First-principles data

Task: estimate the DFT-PBEsol result for F diffusion along the coincidence interface of Rh(111) with TiN(001) (matched at 16:11 surface cells, rotated by 4.3°, TiN strained by 2.4% and -0.8%) (remark: the same calculation in r2SCAN missed its lab check; an idealized interface).
Answer: diffusion barrier of the F_RhV_Rh pair along [-101] 2.08 eV, diffusion barrier of the F_RhV_Rh pair along [1-21] 2.08 eV, F interstitial migration barrier along [-101] 0.95 eV and F interstitial migration barrier along [1-21] 0.95 eV